Calculated properties

[r2SCAN+D4] C8H4P2 [P21/c] (remark: doubtful: it includes the strain energy of another functional's geometry): formation enthalpy = 0.30 eV per atom
[r²SCAN] gallium telluride (Ga2Te3) [Fddd] (remark: doubtful: it includes the strain energy of another functional's geometry): formation enthalpy = -0.16 eV per atom [experiment: Ga2Te3 (α, F-43m): formation enthalpy -0.495 eV/atom]
[MACE-MPA-0 (machine-learned potential)] Mg3Pd4Cd2 intermetallic [P-3m1]: formation enthalpy = -0.54 eV per atom
[r²SCAN] TiAu2Ga intermetallic [P4/mmm]: formation enthalpy = -0.30 eV per atom
[r²SCAN] NbMn2Ga intermetallic [Fm-3m], ferromagnetic configuration (remark: doubtful): formation enthalpy = -0.21 eV per atom
[SevenNet-0 (machine-learned potential)] Nb3MoSe2Te6 [P3m1] (remark: doubtful: it includes the strain energy of another functional's geometry): formation enthalpy = -0.55 eV per atom
[r²SCAN] GaAlSTeSe [P1], ordered, space group P1, 43% unlike pairs: formation enthalpy = -0.76 eV per atom
[GGA-PBEsol] magnesium cadmium mercury selenide (MgCd2Hg2Se5) [C2] (remark: doubtful: it relaxed to a cell whose proportions differ from the given one's by over 8%): formation enthalpy = -0.54 eV per atom